Computed values

When an In–In defect pair (In<sub>Hf</sub>–In<sub>Hf</sub>) in monoclinic HfO<sub>2</sub> (charge -1, spin 1/2, about C1 symmetry, nucleus: Hf with 7 O at 2.04 to 2.27 Å, 4.78 Å from the atom with the most spin) is calculated with DD-PBE0 on HSE06 geometries (remark: this charge is never the stable one; the isotropic part lacks core polarization), the isotropic component of the ¹⁷⁷Hf hyperfine tensor is 1.60 MHz and the dipolar ¹⁷⁷Hf hyperfine coupling constant T (A∥ = a<sub>iso</sub> + 2T) is 0.67 MHz.